Task: estimate the one-shot HSE06 on r2SCAN+rVV10 orbitals and geometries result for a Pca2_1 ZrO2 (001) slab in vacuum (6 cation layers) (P along c, 1×2 supercell, 2 × (OH⁻ on the P+ face, H⁺ on the P− face), 1 La_Zr and 1 F_O per 53 Å² cell, dopants in the surface cation layer of the P− face) (remark: not checked against measurements).
Answer: La doping energy relative to hexagonal La2O3 and HF as reactants and monoclinic ZrO2 and H2O as products -2.585 eV per La